Simulation summary

Crystal, Symmetry, Case, Method, Remark, Surface energy [J/m2]
NaOH, P2_1, (001) surface, r2SCAN+rVV10, -, 0.23
Pt3PbH, Pm-3m, (221) surface, r2SCAN+rVV10, perhaps lowered by a distortion, 0.34
Li2PdBi, F-43m, (111) surface, r2SCAN+rVV10, -, 0.71
tantalum arsenide (TaAs), I4_1md, (110) surface, r2SCAN+rVV10, -, 2.34
Ti-Rh compound Ti2Rh, I4/mmm, (101) surface, GGA-PBE, -, 2.25
TaNi2, I4/mmm, "(110) surface, no spin", GGA-PBE, -, 2.12
BaY2Ga6, P6/mmm, (10-13) surface, GGA-PBE, -, 0.80
AcS, P63/mmc, (10-11) surface, r2SCAN+rVV10, -, 0.91
barium copper sulfide (BaCu2S2), I4/mmm, (110) surface, r2SCAN+rVV10, -, 0.77
Y-Sc-Cu compound YScCu2, Fm-3m, (331) surface, GGA-PBE, -, 1.25
Ca-Lu-Au compound CaLuAu2, Fm-3m, (111) surface, r²SCAN, -, 0.93
SrNiN, P42/mmc, (101) surface, r²SCAN, -, 1.09
Ba-Rh-Ga compound Ba2Rh3Ga, R-3m, "(10-11) surface, a different cut", r²SCAN, -, 0.71
ScNi2Ga, Fm-3m, "(331) surface, no spin", r²SCAN, -, 1.68
HfZr2, C2/m, (11-2) surface, r²SCAN, -, 1.81
actinium rhodium silicide (AcRh2Si2), I4/mmm, (105) surface, r²SCAN, -, 1.31